With HSE06 on r²SCAN+rVV10 geometries, we obtain for antipolar orthorhombic Pbca HfO2 with an yttrium cation fraction of 12.5% and a compensating oxygen-vacancy concentration of 3.12% of O sites (coherent with the (001) plane of the polar phase at -2% biaxial strain, in its own most stable orientation, one SQS supercell (Hf28Y4O62)) (remark: not checked against measurements) a highest filled level relative to the polar Pca21 film's (aligned at the anions) of -0.16 eV and a lowest empty level relative to the polar Pca21 film's (aligned at the anions) of -0.17 eV.